formula; symmetry; system; method; remark; result
ZrNbTi2Si4; Pmmm, No. 47; -; optB88-vdW; doubtful: it includes the strain energy of another functional's geometry; enthalpy of formation -0.38 eV/atom
VRh2; I4/mmm, No. 139; -; HSE06; -; "second-order elastic constant C13 192.5 GPa; second-order elastic constant C33 408.9 GPa; second-order elastic constant C44 124.7 GPa; ν_H 0.337; longitudinal sound speed in the polycrystalline material 6.056 km s⁻¹; transverse acoustic velocity v_T in polycrystalline form 3.000 km s⁻¹"
Rh5RuAl6; Cmmm, No. 65; -; HSE12; -; volume 13.0 Å³/atom
CsRbMgPb; Ama2, No. 40; -; HSE06; -; theoretical smallest direct gap 0.371 eV
orthorhombic cesium lead bromide; -; -1% equibiaxial strain in (010); r2SCAN; -; "d_max from Pb to its first coordination shell 3.227 angstrom; relative change in the (010) interplanar spacing 0.858 %"
Al8N2P4SbAs; Amm2, No. 38; -0.75% uniaxial deformation along [001]; r2SCAN; -; "d_max from P to its first coordination shell 2.370 angstrom; average strain perpendicular to the loading direction 0.252 %"
BaPdAs; P-6m2, No. 187; -; SOGGA; -; volume 25.0 Å³/atom
Cr4BC; I422, No. 97; -; r2SCAN; -; enthalpy of formation 0.01 eV/atom